1. MgBe2Se3 (Cc): PET-OMAD-S (machine-learned potential) polycrystalline shear modulus in the Voigt-Reuss-Hill approximation 32.44 GPa, Hill-averaged Young's modulus 83.20 GPa, Poisson's ratio (Hill) 0.282, longitudinal sound speed in the polycrystalline material 5.206 km/s, isotropic aggregate V_S 2.868 km/s, elastic-constant Debye temperature T_D 353.0 K
2. Ti2Ga3N5 (Imm2): PET-MAD-S 1.6 (machine-learned potential) polycrystalline shear modulus in the Voigt-Reuss-Hill approximation 88.70 GPa, Hill-averaged Young's modulus 229.2 GPa, Poisson's ratio (Hill) 0.292, longitudinal sound speed in the polycrystalline material 7.544 km/s, isotropic aggregate V_S 4.089 km/s, elastic-constant Debye temperature T_D 597.8 K
3. Zr4GaGeC2 (P-6m2): PET-OMAD-S (machine-learned potential) polycrystalline shear modulus in the Voigt-Reuss-Hill approximation 84.27 GPa, Hill-averaged Young's modulus 208.0 GPa, elastic tensor component C11 237.6 GPa, elastic tensor component C12 75.21 GPa, elastic tensor component C13 79.61 GPa, elastic tensor component C33 228.8 GPa
4. Pd2CoAu (P4/mmm): PET-OMat-S (machine-learned potential) polycrystalline shear modulus in the Voigt-Reuss-Hill approximation 53.02 GPa, Hill-averaged Young's modulus 142.9 GPa, elastic tensor component C11 244.2 GPa, elastic tensor component C12 97.45 GPa, elastic tensor component C13 133.1 GPa, elastic tensor component C33 196.2 GPa